crystal, symmetry, case, theory, remark, result
Pb2TiNbO6, Fm-3m, "Bi substituting for Pb, 1 in 8", PBEsol, -, electronic DOS in a window of about ±0.4 eV centered on the Fermi energy 0.342 states/eV per atom
potassium yttrium oxide (KYO2), P6_3/mmc, -, PET-OMat-S+D3(BJ) (machine-learned potential), -, average volume per atom 16 Å³/atom
Ge6SiC, Cm, "(010) surface, 7.5 Å film", optB88-vdW, -, CBM depth below vacuum 4.3 eV
Sc-Zr-Ir-Ag compound ScZrIrAg, F-43m, "(110) slab, 9.3 Å film", r2SCAN+SOC, -, electronic DOS in a window of about ±0.2 eV centered on the Fermi energy 0.780 states/eV per atom
Li2GeZrSe4, P2/m, "phosphorus-for-selenium substitution (next to 2 Ge, 3 Li and 1 Zr), 12.5% P", BEEF-vdW, -, theoretical ε(lowest unoccupied) − ε(highest occupied) 0.000 eV
Sc3AuO6, P-1, "(100) surface, 12.7 Å film", MS-B86bl, -, VBM depth below vacuum 5.5 eV
yttrium iron zinc carbide (Y2FeZnC), P4/mmm, "nickel-for-iron substitution, 1 in 6", r²SCAN, -, electronic DOS in a window of about ±0.4 eV centered on the Fermi energy 0.453 states/eV per atom
PdCuSn4, Fmmm, -, r²SCAN, -, a-axis length 9.356 Å; cell parameter along the b axis 9.356 Å; c-axis lattice parameter 11.67 Å
BaSr8As6, R-3, "neutral Ba-on-Sr antisite (12-fold site), 30-atom cell, from the pure elements", HSE06, doubtful: it includes the strain energy of another functional's geometry, formation energy E_f 0.0 eV
zirconium molybdenum silicide (ZrMoSi), Pnma, "(100) slab, 13.9 Å film", HSE06, doubtful: it includes the strain energy of another functional's geometry, surface energy γ 3.1 J m⁻²
Cr-Au-In compound CrAu12In3, P4/mmm, "cadmium-for-indium substitution (site 1 of 2), 1 in 6", SevenNet-l3i5 (machine-learned potential), -, substitution energy E_sub 0.0 eV
Fe4Pt2Pd3, C2/m, "(100) surface, 8.0 Å film", PBEsol, -, total magnetic moment per atom 1.6 μB/atom
Ir-Sn-Pb compound Ir2SnPb, Amm2, -, PBEsol, -, electronic DOS in a window of about ±0.4 eV centered on the Fermi energy 0.479 states/eV per atom; ΔE_mix vs. P63/mmc IrSn and P63/mmc IrPb 4.990 meV per atom
Hg3Zn5SSe7, Pm, -, HSE06, -, theoretical largest eigenvalue gap in the neighborhood of the Fermi level 1.211 eV; theoretical ε(lowest unoccupied) − ε(highest occupied) 1.211 eV
Hg3ZnS4, -, "(010) film, about 8 Å thick (on the ordered crystal's own axes), with Te for the outermost S", r²SCAN, -, CBM depth below vacuum 4.0 eV
Sn3SiSeO7, C2, -, MACE-MPA-0 (machine-learned potential), doubtful: the cell and its end members may not have kept one structure, ΔE_mix vs. C222 Sn3SiO8 and C222 Sn3SiSe8 147.1 meV per atom
In4GaP4Sb, Cm, -, HSE06, doubtful: the cell isn't fully relaxed, theoretical ε(lowest unoccupied) − ε(highest occupied) 0.000 eV
Cu2MnGeS4, Pmn2_1, "neutral vacancy on the germanium sublattice, 32-atom cell", PBEsol+DMFT, -, long-time d-shell moment in the paramagnet (maximum over sites) 4.635 μB; largest instantaneous d-shell magnetic moment 4.679 μB
Fe5Co6Al, Immm, "(001) surface, 17.9 Å film", HSE06, -, total magnetic moment per atom 2.1 μB/atom
niobium ruthenium germanide (NbRuGe), P-6m2, "neutral vacancy on the ruthenium sublattice, 36-atom cell", HSE06, -, electronic DOS in a window of about ±0.4 eV centered on the Fermi energy 0.425 states/eV per atom
Y-Pt-Bi compound Y2Pt2Bi, P4/mbm, "(100) slab, 7.9 Å film", r²SCAN, doubtful, electronic DOS in a window of about ±0.2 eV centered on the Fermi energy 0.367 states/eV per atom
CuBiSe2, Pnma, "As substituting for Se (4-fold site), 1 in 16", r²SCAN, -, substitution energy E_sub 1.0 eV
Y-Rh-Ag-In compound Y3Rh2AgIn3, P31m, "neutral vacancy on the indium sublattice, 27-atom cell, from the pure elements", SevenNet-0 (machine-learned potential), -, formation energy E_f 0.8 eV
Mg-Y-Au-Zn compound MgYAu4Zn2, R-3m, "lutetium-for-yttrium substitution, 1 in 4", r²SCAN, -, substitution energy E_sub 0.2 eV
indium gallium phosphide (InGa2P3), P2, "germanium-for-phosphorus substitution (next to 3 Ga and 1 In), 1 in 12", r²SCAN, -, a-axis length 5.584 Å; cell parameter along the b axis 5.611 Å; c-axis lattice parameter 8.962 Å; average bond length at the dopant site (4 nearest neighbors) 2.474 Å; change in cell volume per atom 1.059 %
La-Au-Ga compound La2AuGa7, P-4m2, -, OFR2, -, electronic DOS in a window of about ±0.4 eV centered on the Fermi energy 0.300 states/eV per atom
RbCeSe2, R-3m, "(11-20) surface, 4.3 Å film", HSE06, -, theoretical electronic band gap 3.1 eV
InGaSSe, -, 2D form, r²SCAN, -, a-axis length 3.813 Å; vertical distance between the top and bottom atoms 4.978 Å
hafnium cobalt nickel silicide (Hf3Co2NiSi3), P3m1, -, SevenNet-l3i5 (machine-learned potential), without LO-TO splitting, highest Γ-point phonon frequency 324 1/cm
Ba2TiSnO6, Fm-3m, "N substituting for O, 1 in 24", r²SCAN, -, total magnetization of the cell 1 μB; maximum local spin moment 0.659 μB
Zr-Pt-Ga compound ZrPtGa2, Pnma, "(001) slab, 4.9 Å film", MACE-MPA-0 (machine-learned potential), -, surface energy γ 1.4 J m⁻²
YAl, -, "(001) film, about 11 Å thick, with In for the outermost Al", LDA, -, theoretical electronic band gap 0.0 eV